Computed values

Crystal, Space group, Method, Result, experiment
monoclinic C15H16O3S, Pc, r2SCAN+rVV10 shifted to the HSE06 gap, refractive index at 589 nm normal to the ab plane 1.66; refractive index n_b at 589 nm 1.82; real part of the refractive index for E ∥ a at 589 nm 2.03, -
MgCO3, P321, r2SCAN shifted to the HSE06 gap, refractive index for 589 nm light polarised normal to the c axis 1.71; refractive index along the c axis at 589 nm 1.51, "MgCO3 (magnesite, R-3c): refractive index = 1.515 (single crystal, at 589 nm, along c); MgCO3 (trigonal, R-3c): refractive index = 1.7 (at 589 nm, in the basal plane, 293 K)"
monoclinic copper metagermanate, C2/m, r2SCAN+rVV10 shifted to the HSE06 gap, index of refraction at 28° to the a-axis for a wavelength of 589 nm 1.84; refractive index at 589 nm at 40° to the c axis 1.95; refractive index n_b at 589 nm 2.05, -
RaPdPoO6, P312, r2SCAN shifted to the HSE06 gap, refractive index for 589 nm light polarised normal to the c axis 2.38; refractive index along the c axis at 589 nm 2.18, -
triclinic C10H8N2O6V2Zn, P-1, r2SCAN+rVV10 shifted to the HSE06 gap, n(589 nm) at 36° from the b axis 1.81; refractive index at 589 nm at 33° to the c axis 2.06; index of refraction at 46° to the a-axis for a wavelength of 589 nm 2.24, -
monoclinic Ca2CdO2Cl2, C2/m, r2SCAN shifted to the HSE06 gap, refractive index n_b at 589 nm 1.82; refractive index n for 589 nm light polarised almost normal to the a–b plane 1.82; index of refraction at 9° to the a-axis for a wavelength of 589 nm 1.84, -
rhombohedral CuSe3I, R-3m, r2SCAN+rVV10 shifted to the HSE06 gap, refractive index for 589 nm light polarised normal to the c axis 3.41; refractive index along the c axis at 589 nm 2.82, -
LaHfSbO6, P-31c, r2SCAN shifted to the HSE06 gap, refractive index for 589 nm light polarised normal to the c axis 1.95; refractive index along the c axis at 589 nm 1.89, -
monoclinic CsPbTaO4, P21/m, r2SCAN+rVV10 shifted to the HSE06 gap, refractive index at 589 nm at 39° to the c axis 1.91; refractive index n_b at 589 nm 1.97; index of refraction at 13° to the a-axis for a wavelength of 589 nm 1.98, -
monoclinic C6H10N4O6, C2/c, r2SCAN+rVV10 shifted to the HSE06 gap, index of refraction at 21° to the a-axis for a wavelength of 589 nm 1.46; refractive index n_b at 589 nm 1.81; refractive index at 589 nm at 45° to the c axis 1.82, -
tetragonal LaGdZn2Sb2O2, P4mm, r2SCAN shifted to the HSE06 gap, refractive index for 589 nm light polarised normal to the c axis 3.82; refractive index along the c axis at 589 nm 3.63, -
orthorhombic BaBi(SeO3)2Cl, Cmc21, r2SCAN shifted to the HSE06 gap, real part of the refractive index for E ∥ a at 589 nm 2.09; refractive index n_b at 589 nm 2.03; refractive index along the c axis at 589 nm 2.02, -
triclinic C14H14Cl2N2OZn, P-1, r2SCAN+rVV10 shifted to the HSE06 gap, index of refraction at 23° to the a-axis for a wavelength of 589 nm 1.61; refractive index at 589 nm at 44° to the c axis 1.91; n(589 nm) at 38° from the b axis 2.50, -
triclinic iron(II) pyroborate, P1, r2SCAN+U shifted to the HSE06 gap, index of refraction at 41° to the a-axis for a wavelength of 589 nm 1.74; refractive index at 589 nm at 39° to the c axis 1.81; n(589 nm) at 14° from the b axis 1.85, -
C26H20N2O8, P-1, r2SCAN+rVV10 shifted to the HSE06 gap, refractive index at 589 nm at 44° to the c axis 1.51; index of refraction at 589 nm for light polarized almost perpendicular to the ac-plane 1.95; index of refraction at 45° to the a-axis for a wavelength of 589 nm 2.10, -
RbTlGeSeS2, C2/m, r2SCAN+rVV10 shifted to the HSE06 gap, refractive index n_b at 589 nm 2.50; refractive index at 589 nm at 27° to the c axis 2.53; index of refraction at 62° to the a-axis for a wavelength of 589 nm 2.64, -
Ba3Cr2ZrO9, C2, r2SCAN+U shifted to the HSE06 gap, refractive index at 589 nm at 37° to the c axis 2.43; refractive index n_b at 589 nm 2.44; index of refraction at 38° to the a-axis for a wavelength of 589 nm 2.88, -
monoclinic SnTeSe, C2/m, r2SCAN+rVV10 shifted to the HSE06 gap, index of refraction at 16° to the a-axis for a wavelength of 589 nm 3.42; refractive index n_b at 589 nm 4.02; refractive index at 589 nm at 13° to the c axis 4.11, -
monoclinic GdBr2Cl, C2/m, r2SCAN+rVV10 shifted to the HSE06 gap, refractive index at 589 nm at 39° to the c axis 1.78; refractive index n_b at 589 nm 1.81; index of refraction at 18° to the a-axis for a wavelength of 589 nm 1.84, -
monoclinic KAsBr3, C2/m, r2SCAN+rVV10 shifted to the HSE06 gap, index of refraction at 4° to the a-axis for a wavelength of 589 nm 1.80; refractive index n for 589 nm light polarised almost normal to the a–b plane 1.97; refractive index n_b at 589 nm 2.02, -
orthorhombic BaAcAgS3, Cmcm, r2SCAN+rVV10 shifted to the HSE06 gap, real part of the refractive index for E ∥ a at 589 nm 2.51; refractive index n_b at 589 nm 2.44; refractive index along the c axis at 589 nm 2.45, -
triclinic C5H6AgClN2O4, P-1, r2SCAN+rVV10 shifted to the HSE06 gap, "index of refraction at 45° to the a-axis for a wavelength of 589 nm 1.61; n(589 nm) at 42° from the b axis 1.79; refractive index at 589 nm for light polarized in a second direction, also 45° from a 1.96", -
monoclinic Au2ScO4, C2/c, r2SCAN shifted to the HSE06 gap, refractive index at 589 nm at 63° to the c axis 3.48; refractive index n_b at 589 nm 3.10; index of refraction at 20° to the a-axis for a wavelength of 589 nm 2.72, -
triclinic KTiI3, P1, r2SCAN+U+rVV10 shifted to the HSE06 gap, index of refraction at 589 nm for light polarized almost perpendicular to the ac-plane 2.01; refractive index at 589 nm at 4° to the c axis 2.02; real part of the refractive index for E ∥ a at 589 nm 2.07, -